compound	symmetry	case	theory	remark	result
BiY₄AsTe₂	P2/m	neutral vacant Bi site (Va_Bi), 32-atom cell	LDA	-	near-Fermi-level density of states (DOS, window half-width ≈ 0.4 eV) 0.478 states/eV per atom
Ga₃Au₄La	P4/mmm	neutral antisite Ga on the Au sublattice (Ga_Au), 32-atom cell	HSE06	-	near-Fermi-level density of states (DOS, window half-width ≈ 0.4 eV) 0.357 states/eV per atom
ZnCo₂Y₆	Immm	Mn replacing Co (Mn_Co) (9-fold site), 1 in 8	r2SCAN	doubtful	near-Fermi-level density of states (DOS, window half-width ≈ 0.4 eV) 0.902 states/eV per atom; spin polarization near E_F -7.26 %; total spin moment per cell 4.014 μ_B; max. atomic spin moment m_s 3.357 μ_B
InTi₄N	P2₁/m	Cd replacing In (Cd_In), 1 in 4	r²SCAN+rVV10+SOC	-	near-Fermi-level density of states (DOS, window half-width ≈ 0.4 eV) 0.824 states/eV per atom